orthorhombic Nb5 Rh1 Ta6 in No. 71; r2SCAN; magnetic moment 0.00 μ_B/atom
cubic Sn1 W3 in No. 223; r2SCAN; magnetic moment 0.00 μ_B/atom
orthorhombic Al2 Ba3 P4 in No. 62; r2SCAN; magnetic moment 0.00 μ_B/atom
trigonal Ba3 S1 Se2 in No. 164; r2SCAN+rVV10; magnetic moment 0.00 μ_B/atom
tetragonal In1 Na1 Te4 Zn2 in No. 121; HSE06; magnetic moment 0.00 μ_B/atom
Y2In in P63/mmc; r2SCAN (remark: the magnetic order is undecided); magnetic moment 0.00 μ_B/atom
rhombohedral Co1 Fe6 in No. 166; r2SCAN; magnetic moment 2.50 μ_B/atom
hexagonal Co2 In3 Sc3 Zn1 in No. 189; r2SCAN; magnetic moment 0.00 μ_B/atom